Task: estimate the r²SCAN result for trigonal Be$_2$GaPTe$_2$ (No. 156).
Answer: crystal density 4.75 g/cm3, E$_{compound}$ − E$_{competing}$ phases 13 meV/atom and energy of cohesion 3.53 eV atom⁻¹

Q: What does r2SCAN+U give for orthorhombic Mn$_2$TcO$_4$ (No. 74)?
A: The maximum local magnetic moment is 4.15 μB, the magnetization is 0.97 T and the energetic preference for ferromagnetism over the lowest-lying alternative ordering is -124 meV per magnetic atom.

Task: estimate the r²SCAN result for triclinic NaTiCl$_5$ (No. 1).
Answer: computed E$_g$^dir 2.52 eV

Q: What does r²SCAN give for cubic Li$_2$AlB (No. 216)?
A: The shear modulus of elasticity is 74 GPa and the Young's modulus is 169 GPa.